1. LiNbN2 (P2/m): r2SCAN+rVV10 mass per unit volume 4.84 g/cm3, cohesive energy per atom 5.58 eV per atom
2. HfIr₂B₂ (hafnium iridium boride) (Fddd, #70): DFT (r2SCAN) bulk modulus K 243 GPa
3. B2 CsI: DFT (PBEsol) magnetic moment per atom 0.00 Bohr magnetons per atom
4. C4N4Se (Cmcm): r2SCAN+rVV10 average volume per atom 17.8 Å3/atom